compound, symmetry, system, method, remark, result
ordered Hf0.5Zr0.5O2, #7, "yttrium–aluminum defect pair (YZr–AlZr), polar orthorhombic phase, Hf and Zr in alternate (001) planes, charge -1, spin 1/2, about C1 symmetry, nucleus: Hf with 7 O at 2.06 to 2.32 Å, 3.58 Å from the atom with the most spin", HSE06, this charge is never the stable one; the isotropic part lacks core polarization, smallest-magnitude principal value of the ¹⁷⁷Hf hyperfine tensor -3.88 MHz; hafnium-177 hyperfine interaction tensor eigenvalue with the middle absolute value -4.76 MHz; ¹⁷⁷Hf principal hyperfine coupling constant (largest in magnitude) -4.87 MHz
the reaction CH3OH* → CH3O* + H* on Mo(321) precovered with 6.3 I per nm², -, 1.11 nm² cell, harmonic transition-state theory on optB88-vdW//rev-vdW-DF2, "the same calculation in rev-vdW-DF2 missed its lab check on clean surfaces' barriers; the layer rearranges into a higher form than its reference, and a lower one may exist", log10 of the forward rate coefficient in s⁻¹ at 200 °C 8.3; log10 of the forward rate coefficient in s⁻¹ at 300 °C 9.0; log10 of the forward rate coefficient in s⁻¹ at 400 °C 9.5; base-10 logarithm of the per-site reverse rate constant in s⁻¹ at 300 °C and unit coverages -1.5
"one monolayer of PbSnS2 in the SnS structure type, oriented with Sn,S above and Pb,S below", -, "lowest structure found in 2×2 supercell search, polar lattice, SG P1", r2SCAN+rVV10, "not checked against measurements; only roughly relaxed, and may have returned to the polar or another known form", energy relative to the polar phase 0.00 meV per 4-atom cell; unsigned electrostatic potential step across it 0.89 V; distance between the top and bottom atomic planes 2.92 Å
amorphous InGaZnO4 surface carrying 6.9 × 10¹⁴ OH/cm², -, "band of the bend of OH bonded to In and Zr (the lower in wavenumber of 2 such; one mode per cell) at the reacting site before the step O-ZrCl3* + H2O → O-ZrCl2(OH)* + HCl (earlier: ZrCl4 binds at O-H and loses Cl as HCl), 1.2 nm² surface cell", rev-vdW-DF2, "not checked against measurements; one small patch, and a learned potential made the glass; other bonds also changed, which the equation doesn't show", IR intensity per cell from the dynamic dipole normal to the surface 37 km/mol
amorphous SiO2/amorphous InGaZnO4 heterostructure, -, Ga atom (bonded to 4 O at 1.81 to 2.05 Å and 1 Cl at 2.39 Å; bonded to the added Cl; 2.4 Å into the amorphous InGaZnO4 from the interface) at an O vacancy with added Cl (charge +1; 3.3 Å into the amorphous InGaZnO4 from the interface) in a stack, r2SCAN ΔSCF on HSE06 geometries, atoms' shifts narrowly missed their lab check; one small model of the interface; includes a wider rearrangement of the stack, Ga 2p chemical shift relative to the same atom in the absence of the defect 0.58 eV
bare Ir(111), -, "band of the antisymmetric C-H stretch of CH3 bonded to Ir (2 modes per cell) at the reacting site after the step Pt(MeCp)Me3 → Pt(MeCp)Me2* + Me*, 1.0 nm² cell", r2SCAN+rVV10, "other bonds also changed, which the equation doesn't show; the product may have lower forms", average length of the bonds undergoing the stretching vibration 1.093 Å; Cartesian harmonic force constant k coupling the two atoms along their bond 29.9 eV/Å²
gaseous PCl3, -, name: phosphorus trichloride, binary-encounter-Bethe (BEB) theory on G0W0 levels//ωB97X-D3(BJ), not checked against measurements, total electron ionization cross section at 12 eV 0.221 Å²; total electron ionization cross section at 15 eV 1.81 Å²; total electron ionization cross section at 20 eV 5.13 Å²; total electron ionization cross section at 30 eV 9.56 Å²; total electron ionization cross section at 50 eV 12.9 Å²; total electron ionization cross section at 70 eV 13.4 Å²
α-alumina, -, "nitrogen–magnesium defect pair (NO–MgAl), charge +1, spin 1/2, about C1 symmetry, nucleus: Al with 5 O at 1.86 to 1.96 Å and 1 N at 2.06 Å, 2.06 Å from the atom with the most spin", r2SCAN on HSE06 geometries, the isotropic part lacks core polarization, isotropic hyperfine parameter a for ²⁷Al -18.5 MHz; b(²⁷Al) = (A∥ − A_iso)/2 1.04 MHz
"initially bare Pd(111), after adsorbing 1.3 F per nm²", -, "reaction F(g) → F(surface), 0.79 nm² cell", RPBE//r2SCAN+rVV10, r2SCAN+rVV10 missed its lab check; its electronic state is in doubt; r2SCAN+rVV10's magnetism here may be an artefact, average reaction energy from zero to this coverage -2.74 eV
Hf on In's site near the interface of amorphous HfO2 on amorphous In3GaZn2O8, -, "4.6 Å into the amorphous In3GaZn2O8 from interface 1, at a site bonded to 6 O", r2SCAN, one site in one model; shallow levels aren't counted, stable charge state across the a-In3GaZn2O8 band gap 1 e
FSG dielectric (SiOF) with [F] = 7 at.% (Si36F8O68), -, "reaction Si-O + H2S → Si-SH + H-O of one molecule with one Si-O bond, at one 1.62 Å bond picked for a low transition state, with the attacked Si bonded to 1 F and 3 O, and the leaving O to 2 Si at an angle of 122° to the bond, at the transition state", r2SCAN+rVV10, the glass is a bond-switching model, imaginary frequency ωi of the unstable mode in an otherwise rigid glass 731 cm^-1; Si–O distance for the scissile bond (attacked to departing atom) 1.79 Å; separation between the Si under attack and the incoming molecule's S 2.38 Å; distance between the S of the molecule and the transferred H 1.63 Å; separation between the departing oxygen and the hydrogen being transferred 1.19 Å
amorphous oxide with a metal composition of In:Ga:Zn = 3:2:1, -, "In atom (neighbours O at 2.00, 2.03, 2.11 and 2.14 Å; nearest metal In at 3.24 Å; 3.63 Å from the defect) at interstitial H (charge +1; as a hydroxyl; nearest metals Ga at 2.4 Å, Zn at 2.5 Å, Ga at 2.8 Å, Zn at 2.9 Å and Ga at 3.1 Å)", HSE06 on r2SCAN geometries, "such values missed their lab check, which had only other elements; a learned potential made the glass; the sign means little, as η is near 1", ¹¹⁵In quadrupolar coupling constant C_Q -431 MHz; electric-field-gradient (EFG) asymmetry η 1